{"compound": "Pd5GaAs", "space_group": "P4/mmm", "method": "DFT (r2SCAN)", "volumetric mass density [g/cm³]": 10.42, "energy above the lowest-energy combination of other phases [meV/atom]": -18, "atomisation energy per atom [eV per atom]": 4.24, "Fermi-level density of states [per eV per atom]": 0.11}
{"compound": "Pb2Se5", "space_group": "P21212", "system": "(301) surface", "method": "r²SCAN+rVV10", "specific surface energy [J/m²]": 0.40}